Computed values

At the LDA (VWN) level, GeBiSb3S7 (P3m1) shows a hole conductivity effective mass (directional harmonic mean) of 0.393 mₑ.

According to DFT-PBEsol, SrPbTiSnO6 (P4mm) (on the lattice of BaSrTiSnO6) (remark: doubtful) has a hole conductivity effective mass (directional harmonic mean) of 1.450 mₑ.

According to DFT-r2SCAN, Cr₂Cl₅ (No. 15) (remark: doubtful) has a hole conductivity effective mass (directional harmonic mean) of 2.315 mₑ.

At the r2SCAN+SOC level, Pb₃WO₅BrCl (No. 63) (-3% equibiaxial strain in (010)) shows a hole conductivity effective mass (directional harmonic mean) of 0.716 mₑ, a strain energy per atom of 10.57 meV per atom and an average of the two in-plane principal stresses (tension taken as positive) of -2.903 GPa.

At the MS2 level, ordered ZnS₀.₅Se₀.₅ (No. 156) (-1.5% equibiaxial strain in (0001)) shows a hole conductivity effective mass (directional harmonic mean) of 0.360 mₑ.

At the rSCAN level, TiSi₆C₇ (No. 160) (+1.5% strain along [0001], no Poisson relaxation) shows a hole conductivity effective mass (directional harmonic mean) of 0.764 mₑ.

At the DFT (LDA) level, GeSi2 (Imma) (at 6 GPa) (remark: doubtful: the gap is so narrow that the bands may be inverted) shows a hole conductivity effective mass (directional harmonic mean) of 0.191 mₑ.

According to DFT-PBE, Zn₇Se₂Te₅ (No. 160) (ε_biax = -2.4% in the (0001) plane, all other strains zero) has a hole conductivity effective mass (directional harmonic mean) of 0.221 mₑ, a strain energy per atom of 12.47 meV per atom and an average of the two in-plane principal stresses (tension taken as positive) of -3.027 GPa.

At the DFT-PBEsol level, HfGe₂SiO₈ (No. 10) shows a hole conductivity effective mass (directional harmonic mean) of 1.625 mₑ.

At the WC level, Sc₂InYN₄ (No. 10) shows a hole conductivity effective mass (directional harmonic mean) of 0.405 mₑ.

According to DFT-r2SCAN, SnGe2Si3N8 (C2) (remark: doubtful) has a hole conductivity effective mass (directional harmonic mean) of 1.362 mₑ.

According to DFT-PBEsol, GeSi15 (Amm2) (-0.8% biaxial strain in the (010) plane) has a hole conductivity effective mass (directional harmonic mean) of 0.214 mₑ, a strain energy per atom of 1.644 meV per atom and an average of the two in-plane principal stresses (tension taken as positive) of -1.633 GPa.

At the mBJ level, ordered Ba₁.₅Sr₀.₅ZrO₄ (No. 38) (uniaxial [001] strain of +3%) (remark: doubtful) shows a hole conductivity effective mass (directional harmonic mean) of 1.892 mₑ.

At the DFT-r2SCAN level, B₂NP (No. 12) shows a hole conductivity effective mass (directional harmonic mean) of 0.549 mₑ.

According to DFT-r2SCAN, a 2D form of ordered GaSe₀.₅S₀.₅ (both in-plane lattice constants changed by +1%) (remark: doubtful) has a hole conductivity effective mass (directional harmonic mean) of 3.117 mₑ.

At the DFT-PBE level, pyrite-type SnO₂ (-1% equibiaxial strain in (111)) (remark: doubtful) shows a hole conductivity effective mass (directional harmonic mean) of 2.342 mₑ.

At the MS2 level, Na₂Cd₃Te₄ (No. 215) shows a hole conductivity effective mass (directional harmonic mean) of 0.305 mₑ.

According to r2SCAN+rVV10, ZnSc₂GeO₆ (No. 87) (keeping the ZnGa₂GeO₆ lattice) has a hole conductivity effective mass (directional harmonic mean) of 1.129 mₑ.

At the DFT-PBEsol level, SnAsO3 (Fm-3m) shows a hole conductivity effective mass (directional harmonic mean) of 0.882 mₑ.

At the DFT-r2SCAN level, CaPbSn₂O₆ (No. 123) (remark: doubtful) shows a hole conductivity effective mass (directional harmonic mean) of 1.701 mₑ.

According to DFT (LDA), Mg2TiSn3O10 (Cm) (+1.5% biaxial strain in the (001) plane) (remark: doubtful) has a hole conductivity effective mass (directional harmonic mean) of 2.634 mₑ and a strain energy per atom of 5.274 meV per atom.

According to DFT-r2SCAN, ordered AlAs₀.₇₅P₀.₂₅ (No. 215) has a hole conductivity effective mass (directional harmonic mean) of 0.287 mₑ, an arithmetic mean of the Voigt and Reuss shear moduli of 46.43 GPa, an isotropic Young's modulus in the Voigt–Reuss–Hill (VRH) scheme of 116.7 GPa, a C11 of 122.0 GPa and a C12 of 58.69 GPa.

At the DFT-PBE level, LuHf2TaO8 (I-4) shows a hole conductivity effective mass (directional harmonic mean) of 1.897 mₑ.

At the DFT-PBE level, SnSi₂Ge₃ (No. 21) shows a hole conductivity effective mass (directional harmonic mean) of 0.095 mₑ.